Si substituting for C near the interface of nitrided SiO<sub>2</sub> with 4H-SiC(11-20), 4H-SiC region, 3.8 Å from interface no. 2, 4 Si in the site's first coordination shell / HSE (remark: one site in one model; one charge is only metastable; this method missed its lab check) / (+2/+1) charge transition level above the VBM of 4H-SiC: -0.04 eV / E<sub>C</sub> − ε(+2/+1) of 4H-SiC: 3.17 eV / +2/+1 trap level above the valence band edge of amorphous SiO<sub>2</sub>: 2.56 eV / conduction band minimum of amorphous SiO<sub>2</sub> minus the (+2/+1) charge transition level: 4.91 eV